Computed values

| crystal | space group | system | method | remark | result |
|---|---|---|---|---|---|
| Al7P6As | R3m | neutral P vacancy (site 5 of 6), 56-atom cell | PBEsol0 | doubtful | computed widest DOS gap near the Fermi level EF 0.705 eV; total spin moment ms of the cell 0.500 μ_B; largest atomic spin magnetic moment 0.042 μ_B |
| CoNi5 | P-6m2 | (11-20) surface, 7.3 Å film | DFT (r2SCAN) | - | net magnetization 0.96 μB/atom |
| In2SnSe3 | P21/m | - | DFT-PBEsol | - | heat of formation -0.37 eV atom⁻¹ |
| Ag6GaAl | P4/mmm | neutral O interstitial, 32-atom cell, from the pure elements | DFT-PBEsol | doubtful | defect formation energy -1.17 eV |
| Ti2NAs | R3m | neutral Ti vacancy (VTi) (site 1 of 2), cell size N_atoms = 28 | DFT (r2SCAN) | - | mean radial displacement of the defect's first coordination shell (positive outward) 0.105 Å; displacement d_max of the most displaced host atom 0.120 Å |
| trirutile-type nickel antimonate | - | - | DFT (r2SCAN) | - | heat of formation -1.52 eV atom⁻¹ |
| PtRhNiAl3 | I4/mmm | - | DFT-PBEsol | - | incompressibility 196 GPa |
| InBi3Te4 | I4/mmm | (100) surface, 9.6 Å film | DFT-PBEsol | - | work function φ 4.14 eV |
| wurtzite-stannite Ag2HgSnSe4 | - | substitutional Mo on the Ag site (MoAg), substituted fraction x = 1/8 | r2SCAN+D3(BJ) | - | computed widest DOS gap near the Fermi level EF 0.384 eV; computed E_gap (HOMO-LUMO) 0.384 eV |
| Cu4InGaAl2S8 | Amm2 | - | PBEsol+D3(BJ) | doubtful: it includes the strain energy of another functional's geometry | Cu2InAlS4–Cu2GaAlS4 mixing energy (I-42m endmembers as reference) 3.553 meV atom⁻¹ |
| Hg2Zn2SeTe3 | P3m1 | (11-20) surface, 10.9 Å thick layer | DFT-PBEsol | - | VBM depth below vacuum 5.14 eV |
| Ba7Sr4Ca | - | thin (10-10)-oriented layer, film thickness ~12 Å, plane indexed on the ordered lattice, Rb replacing the outermost Ba atoms | DFT-PBEsol | - | mean nearest-neighbor separation 4.014 Å; thickness between the outermost atoms 11.30 Å; distance from a substituted site to the nearest host atom in the film 4.141 Å |
| infinite-layer SrCuO2 | P4/mmm | Ga substituting for Cu, 1 in 8 | DFT (r2SCAN) | - | energy of substitution -1.77 eV |
| Sc2IrAg | Fm-3m | (110) surface, 4.6 Å thick layer | HSE12s+SOC | - | work function φ 3.44 eV |
| PtSe4 | P21/c | free-standing 2D crystal, 1 monolayer | r2SCAN+D3(BJ)+SOC | - | D(E) averaged from about 0.2 eV below to about 0.2 eV above EF 0.320 states/eV per atom |
| Cu2C3S3 | P-1 | substitutional Cd on the Cu site (CdCu) (site 3 of 3), substituted fraction x = 1/8 | SCAN+rVV10 | doubtful: the average over energy may be far from the value at the Fermi level itself, and can even change the other way | D(E) averaged from about 0.4 eV below to about 0.4 eV above EF 0.141 states/eV per atom |
| Y3Mn2Ni7 | C2/m | substitutional Re on the Mn site (ReMn), substituted fraction x = 1/6 | DFT (r2SCAN) | doubtful | energy of substitution 0.94 eV |
| 312 MAX phase Zr3C2Sn | - | neutral Zr vacancy (VZr) (3-fold site), cell size N_atoms = 36 | DFT (r2SCAN) | - | D(E) averaged from about 0.4 eV below to about 0.4 eV above EF 0.268 states/eV per atom |
| Au9AgIn2 | P4/mmm | neutral Ag interstitial, 24-atom cell | HSE12s | doubtful | D(E) averaged from about 0.4 eV below to about 0.4 eV above EF 0.252 states/eV per atom |
| Cd3SSe2 | P3m1 | substitutional P on the Se site (PSe) (site 2 of 4), 8.33% P substitution | DFT (r2SCAN) | doubtful: the moment doesn't fit the electron count, so bands are partly filled on this k-mesh | total spin moment ms of the cell 0.556 μ_B; largest atomic spin magnetic moment 0.103 μ_B |
| La3AuGa3Ge2 | P-62m | (10-10) surface, 6.3 Å thick layer | hybrid DFT (HSE06) | doubtful: it includes the strain energy of another functional's geometry | surface energy γ 0.83 J m-2 |
| Ge2STe | P21/m | (110) surface, 13.1 Å film | hybrid DFT (HSE06) | - | mean nearest-neighbor separation 2.555 Å; vertical distance between the film's topmost and bottommost nuclei 13.21 Å; closest atom–atom distance 2.391 Å |
| Ba2CdSe2F2 | P-4m2 | neutral Se vacancy (VSe), 28-site supercell, all Δμ = 0 relative to the elemental phases | DFT-PBEsol | - | defect formation energy 2.93 eV |
| RuSbAs | P21/c | (010) surface, 9.6 Å thick layer | DFT (r2SCAN) | - | surface energy γ 1.27 J m-2 |
| ZnCN2 | I-42d | (110) surface, 15.5 Å film | DFT-PBEsol | - | electron affinity 3.09 eV |
| Zr8Sn | I4/mmm | (110) surface, 6.8 Å film | DFT-PBEsol | - | surface energy γ 1.79 J m-2 |
| UWC2 | Pnma | - | MS-B86bl | - | computed energy gap 0.00 eV |
| RaBiSbO6 | C2 | - | DFT (r2SCAN) | - | me* 0.45 m₀ |
| Y4Zn3Sn | R-3m | - | DFT (r2SCAN) | - | cell volume per atom 23.7 Å^3/atom |
| LaYGa2Al2 | P-3m1 | - | PET-MAD-S 1.6 (machine-learned potential) | - | heat of formation -0.69 eV atom⁻¹ |
| delta-AuSn | P63/mmc | substitutional Pb on the Au site (PbAu), substituted fraction x = 1/16 | DFT-PBEsol | - | energy of substitution 1.37 eV |
| KZnSb | P-6m2 | (11-20) surface, 6.7 Å thick layer | HSEsol | - | electron affinity 2.86 eV |